Relaxed structures from a DFT study of these cases:
- an O vacancy with added H and F near the interface of amorphous Al2O3 on amorphous SiO2
- an O vacancy near the interface of amorphous Al2O3 on amorphous SiO2

They can include metastable forms and reference structures, such as a clean host or a free molecule. Learned potentials proposed many of the starting structures, and made any amorphous part.

A periodic cell (Al52FHO147Si35, charge +2), relaxed in r2SCAN:
236
Lattice="11 0 0 0 11 0 0 0 24.3453" pbc="T T T"
Al 2.385 8.404 0.031
Al 5.367 1.023 0.118
Al 2.509 2.919 0.139
O 2.889 6.353 0.202
Si 7.123 7.427 0.232
O 1.053 1.969 0.374
Si 8.915 5.176 0.414
O 4.184 8.73 0.356
O 4.089 2.183 0.514
Al 6.021 4.825 0.586
O 2.342 10.301 0.592
Al 0.841 0.232 0.737
Al 10.531 2.834 0.843
O 9.476 1.548 1.19
O 7.673 4.361 1.16
O 6.082 6.554 1.188
Al 9.852 7.78 1.187
O 8.092 8.327 1.225
Al 3.812 10.054 1.575
O 5.133 0.214 1.733
O 9.545 6.064 1.662
O 1.867 7.999 1.695
O 2.655 3.73 1.775
Al 2.401 6.325 1.927
O 5.457 4.135 2.099
Al 4.191 2.968 2.174
O 10.932 3.575 2.412
O 0.597 10.89 2.499
Al 8.51 1.273 2.551
O 10.506 8.55 2.565
Al 7.415 9.106 2.795
Al 1.247 9.222 2.828
O 7.495 10.848 2.775
Al 5.46 6.786 2.914
Al 7.147 4.113 2.994
Al 10.338 5.178 2.992
O 1.225 5.561 3.003
O 5.817 8.47 2.982
O 7.097 2.282 3.111
Al 5.933 0.874 3.24
Al 1.538 3.7 3.19
O 3.716 6.442 3.18
O 3.051 9.915 3.157
O 4.417 2.014 3.643
O 8.772 4.39 3.72
Al 0.313 0.901 3.905
O 1.661 2.011 3.893
O 9.585 1.359 3.974
O 6.382 5.627 3.98
O 8.38 8.399 4.074
O 10.16 6.297 4.338
Al 10.185 8.03 4.285
O 2.773 4.076 4.47
O 0.944 8.615 4.485
Al 3.852 10.333 4.647
Al 3.035 5.773 4.733
O 5.54 10.859 4.672
Al 3.147 2.349 4.984
Al 9.114 5.223 5.333
Al 9.4 2.373 5.403
O 10.902 3.248 5.465
O 0.233 10.943 5.47
O 2.995 0.566 5.621
O 3.545 8.838 5.575
Al 6.206 5.959 5.782
Al 7.864 8.258 5.768
O 4.365 5.743 5.881
Al 1.861 8.383 5.909
O 1.964 6.632 6.043
O 8.411 3.677 6.105
O 8.032 6.428 6.111
O 6.097 7.748 6.139
O 7.951 10.066 6.107
Al 6.481 0.066 6.206
O 9.821 8.382 6.171
Al 9.68 10.437 6.418
Al 1.583 0.184 6.582
O 6.516 1.704 6.615
O 10.306 5.481 6.73
O 9.45 1.246 6.766
O 3.452 2.984 6.762
Al 4.718 8.562 6.831
Al 10.905 3.9 7.047
Al 7.12 3.183 7.148
O 6.08 4.607 7.061
O 5.57 10.027 7.241
Al 4.3 4.541 7.262
O 1.683 9.534 7.327
Al 9.724 6.942 7.512
Al 1.712 5.986 7.674
O 1.238 1.443 7.768
O 1.444 4.263 7.769
O 10.091 10.454 8.178
Al 10.453 1.269 8.341
Al 2.387 2.821 8.259
O 3.345 5.857 8.405
O 0.4 7.018 8.4
O 10.146 3.08 8.455
O 8.7 8.085 8.513
O 3.994 8.72 8.486
O 8.749 5.661 8.873
O 7.419 3.264 8.957
O 4.312 3.705 9.04
Al 2.437 9.386 8.963
Al 5.673 9.607 8.969
Al 8.867 9.696 9.183
O 7.274 10.407 9.288
Al 9.005 4.011 9.397
Al 7.712 6.962 9.445
O 5 0.096 9.718
O 6.205 7.945 9.659
Al 5.938 3.666 9.817
O 1.849 2.786 10.05
Al 3.984 5.358 10.009
O 2.379 10.831 9.976
O 10.781 0.997 10.206
Al 0.502 7.065 10.153
O 1.901 8.15 10.227
F 1.209 5.421 10.263
O 5.777 5.354 10.325
Al 6.618 0.624 10.495
Al 1.521 1.18 10.844
O 9.438 9.833 10.806
O 8.239 1.225 10.902
O 9.941 4.053 10.983
O 5.873 2.421 11.084
H 3.237 3.324 11.118
O 4.001 6.804 11.105
Al 3.994 10.797 11.123
Si 9.568 0.369 11.211
O 7.762 6.788 11.197
Al 0.802 3.824 11.252
Al 5.883 7.059 11.267
O 10.276 7.305 11.258
O 3.442 4.182 11.553
Si 2.901 7.925 11.572
O 3.649 9.268 11.845
O 5.766 10.928 11.949
O 3.053 0.999 12.039
O 7.626 3.948 12.084
O 0.78 2.243 12.243
Si 9.014 7.11 12.218
Si 9.162 4.262 12.469
Si 6.451 2.959 12.556
O 0.933 4.818 12.664
O 1.903 7.303 12.652
O 10.011 0.534 12.758
O 5.983 7.823 12.829
O 9.249 5.737 13.059
O 8.558 8.263 13.226
O 5.355 3.917 13.277
Si 3.753 4.068 13.266
Si 10.641 1.879 13.405
Si 6.069 0.27 13.51
O 6.857 1.71 13.485
O 9.647 3.139 13.476
Si 1.619 5.955 13.546
Si 3.203 1.137 13.687
O 3.096 2.746 13.902
O 3.134 5.388 13.914
Si 7.052 8.445 13.869
O 4.625 0.567 14.172
O 6.866 10.056 14.152
O 2.077 0.26 14.401
O 0.696 6.378 14.761
O 0.041 1.644 14.925
O 7.005 7.734 15.298
Si 1.053 0.595 15.633
Si 0.001 6.485 16.22
O 0.307 10.301 16.167
O 9.815 5.399 16.422
O 10.36 7.955 16.432
O 1.875 1.314 16.783
Si 6.868 7.819 16.909
O 1.175 6.237 17.279
O 5.411 7.231 17.273
Si 10.698 9.29 17.282
O 7.082 9.393 17.355
O 8.167 1.158 17.61
O 7.833 6.704 17.562
O 1.715 3.709 17.675
Si 8.862 5.481 17.753
O 8.206 3.983 17.936
O 3.195 8.252 17.91
O 9.451 9.948 18.036
Si 1.887 2.185 18.136
Si 7.973 10.569 18.108
Si 1.882 5.196 18.278
O 3.442 5.631 18.301
Si 4.223 7.062 18.319
O 0.714 8.936 18.464
Si 8.019 2.497 18.594
O 3.313 1.972 18.868
O 9.787 6.012 18.976
Si 2.219 8.953 18.984
O 0.752 1.639 19.179
O 6.528 2.267 19.22
O 2.672 10.469 19.189
O 7.318 10.764 19.59
O 1.137 5.192 19.721
Si 3.347 0.73 19.915
O 9.063 2.415 19.856
O 4.728 7.253 19.862
O 4.852 0.371 20.244
Si 6.346 0.947 20.168
Si 10.692 5.7 20.285
O 2.341 8.099 20.352
Si 0.796 1.338 20.795
O 9.742 4.68 21.095
Si 3.672 7.52 21.069
O 2.376 1.124 21.176
Si 9.617 3.105 21.23
O 10.917 0.086 21.291
O 0.011 6.821 21.367
O 0.126 2.594 21.551
O 6.631 1.385 21.67
O 3.383 6.198 21.933
O 4.287 8.647 22.049
O 9.894 8.933 22.141
O 8.643 2.78 22.476
Si 10.065 10.477 22.544
Si 0.014 7.847 22.596
O 8.619 0.162 22.748
Si 7.727 1.498 22.835
O 1.512 8.363 22.916
O 2.488 4.079 23.254
Si 3.437 5.367 23.308
Si 5.047 9.168 23.339
O 5.121 10.74 23.369
O 6.454 8.372 23.498
O 4.964 4.906 23.622
O 7.996 6.232 23.88
O 10.504 7.307 24.04
O 10.794 10.497 23.973
O 6.903 1.744 24.207
O 10.031 4.203 24.23

A periodic cell (Al52FHO147Si35, charge +2), relaxed in r2SCAN:
236
Lattice="11 0 0 0 11 0 0 0 24.3453" pbc="T T T"
Al 2.423 8.326 0.039
Al 5.392 0.997 0.128
Al 2.543 2.908 0.15
O 2.929 6.315 0.222
Si 7.137 7.399 0.241
O 1.097 1.948 0.387
Si 8.948 5.15 0.421
O 4.221 8.675 0.364
O 4.116 2.161 0.529
Al 6.064 4.803 0.592
O 2.381 10.247 0.57
Al 0.899 0.198 0.7
Al 10.566 2.81 0.835
O 9.493 1.538 1.17
O 7.713 4.334 1.181
O 6.103 6.529 1.212
Al 9.861 7.759 1.199
O 8.101 8.299 1.239
Al 3.846 10.017 1.551
O 5.163 0.177 1.74
O 9.581 6.039 1.672
O 1.885 7.933 1.701
O 2.69 3.729 1.792
Al 2.444 6.266 1.957
O 5.495 4.114 2.109
Al 4.225 2.954 2.178
O 10.967 3.561 2.399
Al 8.53 1.248 2.527
O 0.634 10.838 2.456
O 10.522 8.526 2.574
Al 7.432 9.074 2.811
Al 1.276 9.173 2.812
O 7.524 10.818 2.783
Al 5.484 6.755 2.938
Al 7.187 4.085 3.004
Al 10.375 5.154 3.001
O 5.833 8.441 3.017
O 7.126 2.253 3.124
O 1.266 5.524 3.054
O 3.082 9.855 3.126
Al 5.964 0.839 3.243
Al 1.559 3.67 3.214
O 3.747 6.394 3.237
O 4.447 1.974 3.629
O 8.81 4.364 3.742
Al 0.34 0.838 3.854
O 9.634 1.35 3.929
O 1.676 1.963 3.862
O 6.404 5.594 4.005
O 8.397 8.355 4.082
Al 10.211 8.012 4.298
O 10.207 6.277 4.352
O 2.815 4.013 4.504
O 0.979 8.585 4.476
Al 3.887 10.254 4.611
O 5.56 10.832 4.683
Al 3.051 5.718 4.791
Al 3.159 2.242 4.937
Al 9.485 2.381 5.341
O 10.962 3.311 5.395
Al 9.21 5.194 5.358
O 0.23 10.906 5.425
O 3.588 8.766 5.54
O 2.987 0.468 5.553
Al 6.272 5.901 5.796
Al 7.913 8.23 5.787
Al 1.894 8.365 5.899
O 4.369 5.66 5.998
O 8.533 3.659 6.127
O 8.114 6.391 6.147
O 1.996 6.624 6.079
O 7.955 10.042 6.111
Al 6.482 0.023 6.229
O 6.141 7.679 6.151
O 9.837 8.376 6.163
Al 9.687 10.433 6.396
Al 1.578 0.15 6.54
O 9.488 1.257 6.713
O 6.555 1.649 6.677
O 3.507 2.774 6.717
O 10.451 5.489 6.781
Al 4.747 8.5 6.802
O 6.185 4.455 6.922
Al 10.992 3.854 7.027
Al 4.452 4.228 7.087
Al 7.276 3.091 7.164
O 1.698 9.519 7.301
O 5.552 9.968 7.251
Al 9.681 6.904 7.551
O 1.231 1.443 7.68
O 1.578 4.248 7.688
Al 1.533 5.991 7.666
O 10.1 10.467 8.147
Al 2.419 2.767 8.241
Al 10.477 1.278 8.329
O 10.171 3.093 8.411
O 3.93 8.562 8.428
O 0.327 7.072 8.457
O 8.654 8.119 8.479
O 3.081 6.13 8.711
H 3.482 7.051 8.684
O 8.743 5.7 8.832
O 4.29 3.833 8.9
O 7.451 3.314 8.953
Al 2.408 9.375 8.961
Al 5.722 9.578 8.979
Al 8.887 9.716 9.167
O 7.287 10.421 9.264
Al 9.061 4.048 9.403
Al 7.728 7 9.47
O 4.99 0.025 9.699
O 6.18 7.925 9.654
Al 5.929 3.705 9.767
O 1.861 2.736 9.945
O 2.387 10.833 9.928
O 10.791 0.997 10.171
Al 3.858 5.282 10.194
Al 0.488 7.074 10.213
F 1.147 5.415 10.269
O 1.879 8.182 10.264
O 5.674 5.328 10.386
Al 6.614 0.637 10.485
Al 1.538 1.199 10.812
O 9.458 9.841 10.783
O 8.241 1.21 10.899
O 5.863 2.419 10.988
O 9.905 4.096 10.951
Al 3.99 10.796 11.124
Si 9.589 0.38 11.192
O 3.988 6.847 11.159
O 7.722 6.775 11.204
Al 1.245 3.867 11.348
Al 5.851 7.039 11.298
O 10.216 7.317 11.259
O 3.139 4.269 11.567
Si 2.875 7.951 11.624
O 3.616 9.297 11.888
O 5.749 10.95 11.93
O 3.03 0.977 12.023
O 7.594 3.963 12.064
O 0.842 2.281 12.216
Si 8.978 7.09 12.242
Si 9.162 4.258 12.41
Si 6.389 3.003 12.486
O 10.088 0.551 12.717
O 0.824 4.861 12.726
O 1.854 7.309 12.664
O 5.97 7.857 12.832
O 5.243 3.971 13.101
O 9.194 5.721 13.07
Si 3.633 4.102 13.175
O 8.537 8.272 13.224
O 6.774 1.77 13.448
Si 10.677 1.923 13.358
O 9.623 3.123 13.421
Si 6.039 0.307 13.494
Si 1.561 5.976 13.596
Si 3.177 1.15 13.667
O 3.074 2.754 13.879
Si 7.038 8.487 13.867
O 3.054 5.378 13.976
O 6.867 10.104 14.125
O 4.592 0.561 14.158
O 2.064 0.266 14.4
O 0.643 6.467 14.791
O 0.054 1.689 14.89
O 6.991 7.793 15.307
Si 1.035 0.625 15.617
Si 10.951 6.54 16.247
O 0.271 10.346 16.174
O 9.771 5.446 16.446
O 10.305 8.005 16.479
O 1.852 1.333 16.781
Si 6.84 7.866 16.915
O 1.13 6.28 17.301
O 5.375 7.286 17.259
Si 10.669 9.347 17.303
O 7.06 9.436 17.373
O 8.114 1.205 17.627
O 7.787 6.745 17.586
O 1.712 3.741 17.651
Si 8.819 5.523 17.773
O 3.166 8.295 17.927
O 8.165 4.025 17.968
Si 1.876 2.219 18.119
O 9.43 10.017 18.064
Si 7.943 10.614 18.125
Si 1.855 5.224 18.267
O 3.412 5.671 18.294
Si 4.195 7.099 18.31
O 0.687 8.984 18.485
Si 7.981 2.537 18.616
O 3.301 1.992 18.854
O 9.749 6.049 18.997
Si 2.19 8.982 19.009
O 0.74 1.704 19.179
O 2.642 10.494 19.24
O 6.501 2.311 19.272
O 7.292 10.801 19.611
O 1.107 5.189 19.712
Si 3.327 0.771 19.924
O 9.038 2.437 19.869
O 4.714 7.267 19.854
Si 6.322 0.977 20.198
O 4.827 0.408 20.271
Si 10.671 5.712 20.285
O 2.327 8.105 20.368
Si 0.783 1.379 20.786
O 9.721 4.698 21.105
Si 3.665 7.518 21.067
O 10.931 0.093 21.246
O 2.362 1.194 21.182
Si 9.587 3.125 21.242
O 0.014 6.817 21.375
O 0.085 2.597 21.58
O 6.607 1.381 21.713
O 3.406 6.192 21.944
O 4.291 8.635 22.056
O 9.918 8.944 22.126
O 8.604 2.816 22.489
Si 10.09 10.492 22.507
Si 0.016 7.845 22.598
O 8.65 0.188 22.724
Si 7.733 1.504 22.847
O 1.522 8.317 22.943
O 2.528 4.058 23.258
Si 3.477 5.346 23.308
Si 5.068 9.133 23.341
O 5.139 10.704 23.396
O 6.476 8.335 23.496
O 5.003 4.887 23.628
O 8.001 6.191 23.898
O 10.833 10.52 23.928
O 10.474 7.308 24.033
O 6.93 1.716 24.24
O 10.066 4.186 24.229

A periodic cell (Al52FHO147Si35, charge +2), relaxed in r2SCAN:
236
Lattice="11 0 0 0 11 0 0 0 24.3453" pbc="T T T"
Al 2.37 8.401 0.015
Al 5.349 1.05 0.065
Al 2.498 2.938 0.119
O 2.887 6.368 0.194
Si 7.119 7.46 0.226
O 4.165 8.756 0.323
O 1.047 1.984 0.354
Si 8.911 5.204 0.398
O 4.086 2.216 0.489
Al 6.022 4.86 0.572
O 2.303 10.313 0.569
Al 0.802 0.25 0.728
Al 10.533 2.858 0.825
O 7.67 4.388 1.145
O 9.497 1.555 1.171
O 6.074 6.587 1.18
Al 9.855 7.801 1.172
O 8.095 8.345 1.223
Al 3.781 10.089 1.521
O 5.122 0.223 1.671
O 9.539 6.086 1.651
O 1.865 8.006 1.684
O 2.643 3.755 1.756
Al 2.401 6.333 1.925
Al 4.184 3.009 2.147
O 5.453 4.175 2.088
O 10.926 3.585 2.4
Al 8.525 1.291 2.53
O 0.592 10.905 2.497
O 10.51 8.569 2.552
O 7.502 10.868 2.728
Al 7.424 9.124 2.792
Al 1.25 9.236 2.809
Al 5.461 6.795 2.912
Al 7.148 4.136 2.981
Al 10.336 5.194 2.973
O 1.213 5.572 2.986
O 5.839 8.47 3.016
Al 5.931 0.905 3.141
O 7.102 2.303 3.063
O 3.051 9.928 3.116
Al 1.532 3.718 3.184
O 3.714 6.456 3.189
O 4.417 2.034 3.596
O 8.77 4.407 3.708
Al 0.316 0.915 3.905
O 1.664 2.027 3.885
O 9.585 1.371 3.969
O 6.373 5.644 3.989
O 8.401 8.447 4.082
O 10.155 6.319 4.315
Al 10.195 8.046 4.27
O 2.786 4.092 4.453
O 0.96 8.607 4.47
Al 3.864 10.356 4.589
O 5.554 10.886 4.555
Al 3.07 5.775 4.755
Al 3.16 2.366 4.966
Al 9.128 5.24 5.321
Al 9.413 2.391 5.401
O 10.918 3.26 5.453
O 3.561 8.85 5.529
O 0.245 10.922 5.46
O 3.01 0.567 5.583
Al 6.219 5.98 5.799
Al 7.898 8.264 5.779
O 4.388 5.756 5.915
Al 1.881 8.372 5.889
Al 6.527 0.155 6.03
O 8.439 3.704 6.106
O 8.03 6.439 6.079
O 2.007 6.637 6.08
O 7.935 10.079 6.114
O 6.132 7.792 6.223
O 9.826 8.393 6.184
Al 9.679 10.442 6.415
O 6.573 1.762 6.523
Al 1.61 0.168 6.556
O 9.47 1.241 6.74
O 3.486 2.983 6.74
O 10.337 5.504 6.694
Al 4.751 8.663 6.767
Al 10.927 3.92 7.039
O 5.44 10.257 7.042
O 6.108 4.644 7.092
Al 7.149 3.222 7.153
Al 4.33 4.536 7.31
O 1.746 9.51 7.328
Al 9.767 6.934 7.528
O 1.254 1.415 7.73
O 1.483 4.26 7.743
Al 1.775 5.976 7.72
Al 2.413 2.794 8.246
O 10.023 10.45 8.184
Al 10.477 1.264 8.329
O 10.156 3.062 8.416
O 0.428 6.992 8.426
O 3.401 5.831 8.495
O 8.669 8.06 8.52
O 4.14 8.864 8.509
Al 5.503 10.124 8.748
O 8.799 5.603 8.8
O 7.408 3.245 8.962
O 4.32 3.636 9.038
Al 2.455 9.371 8.985
H 5.309 7.407 9.109
Al 8.795 9.683 9.184
O 7.14 10.326 9.327
Al 9.033 3.961 9.413
Al 7.79 6.848 9.431
O 6.127 7.524 9.61
O 4.965 0.429 9.73
Al 5.915 3.551 9.855
O 1.863 2.733 9.969
O 2.427 10.82 9.953
O 10.831 0.942 10.178
Al 3.893 5.155 10.179
Al 0.55 7.022 10.186
O 1.966 8.108 10.206
F 1.321 5.416 10.272
Al 6.639 0.679 10.584
O 5.698 5.136 10.555
Al 1.551 1.188 10.817
O 8.292 1.216 10.817
O 9.382 9.83 10.796
O 9.818 4.082 10.974
O 4.027 6.74 11.124
Al 4.007 10.832 11.129
Si 9.61 0.362 11.179
O 5.951 2.385 11.167
O 7.782 6.775 11.175
O 10.286 7.328 11.229
Al 1.348 3.836 11.387
Al 5.905 6.783 11.393
O 3.192 4.184 11.646
Si 2.967 7.893 11.571
O 3.739 9.24 11.745
O 5.764 10.891 11.942
O 3.015 0.936 12.069
O 0.858 2.268 12.229
Si 9.043 7.106 12.214
O 7.592 3.989 12.312
Si 9.183 4.274 12.468
O 10.063 0.567 12.713
Si 6.423 2.972 12.662
O 0.85 4.894 12.686
O 1.953 7.319 12.662
O 6.004 7.671 12.882
O 9.266 5.761 13.07
O 8.554 8.277 13.188
O 5.243 3.883 13.289
Si 3.637 4.043 13.266
Si 10.692 1.917 13.369
Si 6.036 0.229 13.524
O 6.82 1.669 13.533
O 9.7 3.159 13.477
Si 1.591 5.989 13.584
Si 3.164 1.102 13.712
Si 7.064 8.387 13.878
O 3.036 2.7 13.952
O 3.046 5.341 14.023
O 6.811 9.99 14.141
O 4.59 0.515 14.169
O 2.067 0.193 14.436
O 0.647 6.493 14.756
O 0.068 1.647 14.893
O 7.085 7.71 15.323
Si 1.031 0.584 15.638
Si 10.957 6.524 16.219
O 0.241 10.325 16.193
O 9.774 5.431 16.409
O 10.3 7.979 16.48
O 1.852 1.302 16.793
Si 6.87 7.82 16.923
O 5.39 7.259 17.229
O 1.141 6.245 17.262
Si 10.663 9.312 17.318
O 7.078 9.397 17.367
O 8.15 1.16 17.621
O 7.793 6.699 17.624
O 1.686 3.713 17.659
Si 8.844 5.487 17.756
O 8.203 3.983 17.935
O 3.177 8.266 17.893
Si 1.864 2.193 18.129
O 9.433 9.96 18.108
Si 7.953 10.576 18.133
Si 1.864 5.204 18.248
O 3.425 5.641 18.253
Si 4.206 7.071 18.279
O 0.703 8.952 18.476
Si 8.007 2.503 18.596
O 3.29 1.991 18.866
O 9.79 6.009 18.967
Si 2.213 8.967 18.977
O 0.733 1.651 19.182
O 6.513 2.287 19.221
O 2.668 10.481 19.188
O 7.286 10.78 19.607
O 1.143 5.204 19.707
O 4.721 7.243 19.823
Si 3.329 0.749 19.912
O 9.047 2.422 19.864
Si 6.324 0.974 20.173
O 4.832 0.401 20.256
Si 10.697 5.705 20.273
O 2.345 8.108 20.342
Si 0.782 1.345 20.795
Si 3.68 7.52 21.038
O 9.749 4.689 21.092
O 2.36 1.137 21.177
Si 9.61 3.116 21.23
O 10.911 0.087 21.292
O 0.01 6.832 21.351
O 0.112 2.595 21.56
O 6.612 1.422 21.674
O 3.385 6.21 21.919
O 4.312 8.644 22.013
O 9.875 8.936 22.131
O 8.637 2.801 22.481
Si 10.046 10.48 22.534
Si 0.004 7.856 22.578
O 8.603 0.176 22.724
Si 7.721 1.517 22.827
O 1.5 8.376 22.9
O 2.481 4.1 23.238
Si 3.434 5.384 23.294
Si 5.037 9.191 23.308
O 5.082 10.766 23.323
O 6.455 8.42 23.504
O 4.96 4.924 23.612
O 7.983 6.259 23.87
O 10.498 7.312 24.025
O 10.757 10.492 23.975
O 6.902 1.748 24.205
O 10.028 4.229 24.219

A periodic cell (Al52FHO147Si35), relaxed in r2SCAN:
236
Lattice="11 0 0 0 11 0 0 0 24.3453" pbc="T T T"
Al 2.404 8.638 0.001
Al 5.369 0.937 0.143
Al 2.554 2.887 0.081
Si 7.185 7.358 0.147
O 2.989 6.147 0.194
O 4.224 8.62 0.234
O 1.097 1.95 0.37
Si 8.977 5.129 0.39
O 4.095 2.104 0.484
Al 6.068 4.741 0.519
O 2.548 10.324 0.658
Al 1.029 0.222 0.793
Al 10.578 2.803 0.859
O 7.727 4.312 1.104
O 6.149 6.487 1.109
O 8.134 8.305 1.122
O 9.465 1.567 1.187
Al 9.897 7.744 1.172
O 9.579 6.035 1.641
O 1.919 7.992 1.589
O 5.197 0.154 1.747
O 2.67 3.681 1.712
Al 4.157 9.723 1.739
Al 2.433 6.311 1.837
O 5.489 4.03 1.998
Al 4.194 2.909 2.141
O 10.963 3.581 2.404
O 10.584 8.506 2.533
O 0.703 10.852 2.521
Al 8.53 1.263 2.565
O 5.702 8.575 2.572
Al 7.413 9.104 2.667
Al 5.465 6.81 2.81
Al 1.338 9.165 2.828
O 7.531 10.826 2.773
Al 7.164 4.073 2.938
Al 10.337 5.155 3.006
O 1.271 5.58 2.976
O 7.111 2.25 3.128
Al 1.582 3.705 3.14
O 3.733 6.49 3.096
O 3.135 9.757 3.187
Al 5.934 0.848 3.269
O 4.423 1.966 3.612
O 8.77 4.385 3.681
O 6.378 5.589 3.792
Al 0.351 0.851 3.934
O 1.648 2.029 3.886
O 8.381 8.303 3.881
O 9.631 1.332 3.958
O 2.873 4.093 4.335
Al 10.224 7.982 4.251
O 10.178 6.243 4.37
O 0.988 8.553 4.464
Al 2.973 5.81 4.647
O 5.514 10.757 4.638
Al 3.828 10.234 4.721
Al 3.137 2.331 4.94
Al 9.398 2.289 5.433
Al 9.109 5.129 5.358
O 6.129 7.77 5.395
O 10.851 3.242 5.5
O 0.255 10.874 5.466
O 2.97 0.508 5.598
Al 6.194 5.909 5.576
Al 7.9 8.183 5.587
O 3.503 8.729 5.629
O 4.332 5.933 5.788
O 8.317 3.555 6.03
O 1.845 6.556 6.011
Al 1.814 8.318 5.954
O 9.784 8.397 6.044
O 7.904 9.967 6.036
O 7.966 6.363 6.074
Al 6.417 10.892 6.211
Al 9.649 10.312 6.405
Al 1.579 0.144 6.612
O 6.437 1.531 6.61
O 3.318 3.012 6.594
Al 4.877 8.146 6.555
O 9.44 1.118 6.733
O 5.956 4.464 6.698
O 10.211 5.388 6.797
Al 6.98 3.074 7.056
Al 10.898 3.822 7.121
Al 4.223 4.539 7.146
O 5.471 9.729 7.144
O 1.652 9.477 7.375
Al 1.654 5.954 7.685
Al 9.549 6.72 7.733
H 5.5 7.12 7.684
O 1.205 1.402 7.764
O 1.432 4.237 7.812
O 3.347 5.982 8.236
O 9.974 10.325 8.187
Al 10.415 1.178 8.333
Al 2.494 2.842 8.316
O 10.014 2.974 8.416
O 0.308 6.933 8.468
O 8.434 7.954 8.529
O 4.21 3.552 8.737
O 3.874 8.633 8.778
O 7.202 3.261 8.853
O 8.662 5.578 8.908
Al 5.502 9.683 8.903
Al 2.276 9.313 9.072
O 7.122 10.479 9.145
Al 4.551 6.907 9.198
Al 8.666 9.61 9.151
Al 8.842 3.869 9.388
Al 7.405 6.72 9.473
O 5.897 5.617 9.564
O 4.855 0.178 9.661
Al 5.66 3.821 9.659
O 6.027 8.117 9.803
O 1.862 2.679 10.006
O 2.262 10.757 10.052
O 10.71 0.916 10.176
Al 0.462 6.889 10.233
F 1.249 5.331 10.287
O 1.841 8.023 10.342
Al 6.507 0.758 10.372
Al 1.437 1.18 10.841
O 8.15 1.317 10.758
O 9.162 9.863 10.795
O 9.638 4.05 10.932
O 5.745 2.623 11.024
Si 9.428 0.402 11.137
O 4.186 6.895 11.072
Al 3.905 10.802 11.115
O 10.167 7.321 11.204
O 7.575 6.917 11.27
Al 1.481 3.832 11.425
Al 5.862 7.56 11.526
Si 2.945 7.85 11.618
O 3.67 9.234 11.836
O 3.142 3.99 11.923
O 5.762 10.965 11.861
O 2.968 0.904 12.131
O 0.774 2.262 12.231
O 7.43 4.119 12.221
Si 8.943 7.128 12.211
Si 9.037 4.284 12.409
Si 6.248 3.104 12.545
O 9.89 0.61 12.676
O 0.763 4.894 12.672
O 2.093 7.196 12.786
O 9.159 5.766 13.037
O 5.981 8.109 13.119
O 8.617 8.317 13.244
Si 10.57 1.943 13.314
Si 6.069 0.322 13.43
O 6.709 1.81 13.401
O 9.553 3.174 13.444
O 5.19 3.952 13.424
Si 3.566 3.935 13.457
Si 1.542 5.891 13.641
Si 3.182 0.997 13.767
Si 7.212 8.659 13.999
O 4.621 0.36 14.145
O 7.063 10.279 14.135
O 3.11 2.547 14.2
O 2.873 5.167 14.275
O 2.069 0.112 14.521
O 0.543 6.491 14.75
O 0.016 1.633 14.823
O 7.23 7.962 15.437
Si 0.965 0.594 15.608
Si 10.9 6.543 16.218
O 0.141 10.355 16.185
O 9.705 5.469 16.462
O 10.261 7.998 16.531
O 1.709 1.313 16.822
Si 6.873 7.917 17.002
O 5.383 7.316 17.183
O 1.092 6.262 17.26
Si 10.636 9.345 17.335
O 7.017 9.471 17.533
O 8.148 1.215 17.722
O 1.669 3.732 17.682
O 7.758 6.766 17.716
Si 8.804 5.542 17.819
O 3.177 8.317 17.885
O 8.155 4.043 18.017
Si 1.819 2.205 18.14
Si 1.845 5.236 18.232
O 3.405 5.68 18.195
Si 4.199 7.103 18.235
O 9.418 9.984 18.162
Si 7.954 10.633 18.233
O 0.711 9.008 18.475
Si 7.997 2.564 18.685
O 3.267 1.971 18.833
O 9.765 6.035 19.028
Si 2.214 8.979 18.995
O 0.718 1.711 19.248
O 6.516 2.34 19.334
O 2.676 10.477 19.288
O 1.151 5.25 19.708
O 7.324 10.839 19.721
O 4.734 7.229 19.776
Si 3.332 0.785 19.938
O 9.054 2.499 19.935
O 4.837 0.468 20.303
Si 6.338 1.015 20.272
Si 10.717 5.75 20.304
O 2.357 8.056 20.318
Si 0.794 1.386 20.852
Si 3.709 7.493 21.016
O 2.384 1.22 21.203
O 9.816 4.734 21.174
O 10.989 0.081 21.336
Si 9.604 3.169 21.319
O 0.026 6.918 21.337
O 0.079 2.583 21.661
O 6.644 1.404 21.776
O 3.454 6.188 21.91
O 4.351 8.663 21.93
O 9.909 8.987 22.243
O 8.575 2.893 22.535
Si 0.056 7.888 22.61
Si 10.151 10.528 22.627
O 8.741 0.285 22.83
Si 7.75 1.552 22.93
O 1.561 8.416 22.887
O 2.613 3.972 23.125
Si 3.532 5.285 23.253
Si 5.112 9.096 23.256
O 6.5 8.258 23.383
O 5.261 10.657 23.359
O 5.082 4.837 23.497
O 8.099 6.184 23.819
O 10.592 7.287 24.036
O 10.946 10.515 24.024
O 10.122 4.176 24.223
O 6.896 1.728 24.286
